{"compound": "amorphous SiO2 with 4.1 OH per nm²", "system": "reaction [C5H12O2Si]H* + RuO4 → [C5H12O2Si]ORuO2(OH)* at a full inhibitor layer of trimethoxy(propyl)silane (bound by Si(nPr)(OMe)3 + H* → SiC5H13O2* + CH4O; 2.8 per nm²), less one molecule per cell,, 1.45 nm² cell", "method": "rev-vdW-DF2//r2SCAN+rVV10", "remark": "not checked against measurements; one patch of a glass that a learned potential made; the slab has a lower form", "transition-state energy relative to the separated reactants [eV]": 0.37, "surface reaction barrier starting from the adsorbed state [eV]": 0.92, "reaction energy to the adsorbed products, relative to the separated reactants [eV]": -1.37}
{"compound": "Ru(0001) (clean surface)", "system": "reaction HfCp(NMe2)3 → Hf(C5H5)(NMe2)2* + NMe2* (HfCp(NMe2)3 = (cyclopentadienyl)tris(dimethylamido)hafnium) at a full inhibitor layer of 3-hexyne (bound by hexyne → C6H9* + ½ H2; 3.2 per nm²), surface cell area 1.57 nm²", "method": "optB88-vdW//r2SCAN+rVV10", "remark": "not checked against measurements; from a constrained structure, not a true saddle; the inhibitors move aside, over an unknown barrier", "transition-state energy relative to the separated reactants [eV]": 2.78, "surface reaction barrier starting from the adsorbed state [eV]": 3.82, "change in transition-state energy on inhibition, inhibited minus uninhibited, most favourable site on each surface [eV]": 4.49}
{"compound": "amorphous Si3N4 with 4.3 NH2 and 4.3 NH per nm²", "system": "reaction Mo(CO)6 → Mo(CO)5* + CO at a full inhibitor layer of pivalic acid (bound by tBuCOOH + NH2* → C5H9O2* + NH3; 3.4 per nm²), less one molecule per cell,, 1.16 nm² cell", "method": "r2SCAN+rVV10", "remark": "not checked against measurements; its edge-sharing tetrahedra may be unusually reactive; one patch of a glass that a learned potential made; the slab has a lower form", "transition-state energy relative to the separated reactants [eV]": 1.16, "surface reaction barrier starting from the adsorbed state [eV]": 1.74, "change in transition-state energy on inhibition, inhibited minus uninhibited, most favourable site on each surface [eV]": 0.62, "reaction energy to the adsorbed products, relative to the separated reactants [eV]": 0.43, "reaction energy from the separated reactants to the separated products [eV]": 0.44}
{"compound": "Cu(111) (clean surface)", "system": "reaction RuO4 → RuO3* + O* at a full inhibitor layer of 1-hexyne (bound by BuCCH → C6H9* + ½ H2; 6.1 per nm²), less one molecule per cell,, surface cell area 1.48 nm²", "method": "optB88-vdW//r2SCAN+rVV10", "remark": "not checked against measurements; from a constrained structure, not a true saddle", "transition-state energy relative to the separated reactants [eV]": -2.42, "surface reaction barrier starting from the adsorbed state [eV]": 0.45, "change in transition-state energy on inhibition, inhibited minus uninhibited, most favourable site on each surface [eV]": -0.53}